## MoRuAg [I4mm, tetragonal]
OFR2 results
enthalpy of formation: 0.34 eV/atom

## Cd$_2$SnHgS$_2$Te$_2$ [Cm, monoclinic]
hybrid DFT (HSE06) results
enthalpy of formation: -0.37 eV/atom

## ZnCd3SSeTe2 [Cm, monoclinic]
MACE-MPA-0 (machine-learned potential) results
enthalpy of formation: -0.55 eV/atom

## InAl3As2Sb2 [Cm]
LAK results
remark: doubtful: it includes the strain energy of another functional's geometry
enthalpy of formation: -0.33 eV/atom

## InGa$_3$P$_3$Sb [P3m1, trigonal]
PET-MAD-S 1.6 (machine-learned potential) results
enthalpy of formation: -0.34 eV/atom

## TiWRuAl3 [Amm2]
hybrid DFT (HSE06) results
enthalpy of formation: -0.46 eV/atom

## Ba2Al3Sn [Pmm2]
N12 results
enthalpy of formation: -0.24 eV/atom

## PbLa$_2$TiO$_6$ [R-3, rhombohedral]
SevenNet-0 (machine-learned potential) results
enthalpy of formation: -2.85 eV/atom

## Ag2P2O7 [C2/m]
rVV10 results
remark: doubtful: it includes the strain energy of another functional's geometry
enthalpy of formation: -1.52 eV/atom

## CsBiS$_2$ [R3m, rhombohedral]
optB88-vdW results
enthalpy of formation: -1.08 eV/atom

## TaMoCuPt [Pmmm, orthorhombic]
WC results
enthalpy of formation: -0.20 eV/atom

## K$_3$HF$_2$ [Immm, orthorhombic]
DFT (PBEsol) results
enthalpy of formation: -1.89 eV/atom